DFT results

When SnCo2Y (Fm-3m) is calculated with DFT (PBEsol), the computed energy band gap is 0.00 eV. We ran HISS on VZr2C (P-6m2) and found that its computed energy band gap is 0.00 eV. When GaLaSi (C2/m) is calculated with hybrid DFT (HSE06), the computed energy band gap is 0.00 eV. We ran DFT (PBEsol) on AlBP2 (P3m1) (-2% uniaxial strain along [11-20]) and found that its computed energy band gap is 0.00 eV. When Ru2TaZr (Fm-3m) is calculated with HISS, the computed energy band gap is 0.00 eV. We ran HISS+SOC on Zr2P2O (C2/m) ((100)-plane biaxial strain: -3%, cell clamped out of plane) and found that its computed energy band gap is 0.00 eV. When SnPbS2 (Pmc21) is calculated with hybrid DFT (HSE06), the computed energy band gap is 1.31 eV. In the lab, SnPbS2 (Pnma) shows an optical gap of 1.05 eV. When L12 Co3Ta (Pm-3m) ((001) in-plane biaxial strain of +1.5%) is calculated with hybrid DFT (HSE06), the computed energy band gap is 0.00 eV.